Simulation summary

[binary-encounter-Bethe (BEB) theory on G0W0 levels//ωB97X-D3(BJ)] gaseous HfCpH3, name: (cyclopentadienyl)trihydridohafnium (remark: not checked against measurements): maximum total electron-impact ionization cross section = 17.8 Å², electron impact energy at maximum σ_ion = 68 eV
[binary-encounter-Bethe (BEB) theory on G0W0 levels//ωB97X-D3(BJ)] gaseous RhI, name: rhodium monoiodide (remark: not checked against measurements): maximum total electron-impact ionization cross section = 12.7 Å², electron impact energy at maximum σ_ion = 60 eV
[binary-encounter-Bethe (BEB) theory on G0W0 levels//ωB97X-D3(BJ)] gaseous BeF, name: beryllium monofluoride (remark: this method missed its lab check): maximum total electron-impact ionization cross section = 3.08 Å²
[binary-encounter-Bethe (BEB) theory on Hartree-Fock orbitals with an ωB97M-V threshold] gaseous MoF5(NiPr2), name: (diisopropylamido)pentafluoromolybdenum (remark: not checked against measurements): maximum total electron-impact ionization cross section = 23.4 Å², electron impact energy at maximum σ_ion = 96 eV
[binary-encounter-Bethe (BEB) theory on Hartree-Fock orbitals with an ωB97M-V threshold] gaseous NiF, name: nickel monofluoride (remark: not checked against measurements): maximum total electron-impact ionization cross section = 4.93 Å², electron impact energy at maximum σ_ion = 126 eV
[binary-encounter-Bethe (BEB) theory on G0W0 levels//ωB97X-D3(BJ)] gaseous AlH2(OSiMe3), name: dihydrido(trimethylsiloxo)aluminium (remark: this method missed its lab check): maximum total electron-impact ionization cross section = 18.2 Å²
[binary-encounter-Bethe (BEB) theory on Hartree-Fock orbitals with an ωB97M-V threshold] gaseous Mg(NH2)2, name: diamidomagnesium (remark: this method missed its lab check): maximum total electron-impact ionization cross section = 8.54 Å²
[binary-encounter-Bethe (BEB) theory on Hartree-Fock orbitals with an ωB97M-V threshold] gaseous Al(iPr)3, name: triisopropylaluminium (remark: this method missed its lab check): maximum total electron-impact ionization cross section = 28.1 Å²
[binary-encounter-Bethe (BEB) theory on G0W0 levels//ωB97X-D3(BJ)] gaseous GaMe2(GeH3), name: (germyl)dimethylgallium (remark: this method missed its lab check): maximum total electron-impact ionization cross section = 14.9 Å²
[binary-encounter-Bethe (BEB) theory on Hartree-Fock orbitals with an ωB97M-V threshold] gaseous AsH2Cl, name: chloroarsine (remark: this method missed its lab check): maximum total electron-impact ionization cross section = 7.82 Å²
[binary-encounter-Bethe (BEB) theory on Hartree-Fock orbitals with an ωB97M-V threshold] gaseous H3PO4, name: phosphoric acid (remark: this method missed its lab check): maximum total electron-impact ionization cross section = 8.72 Å²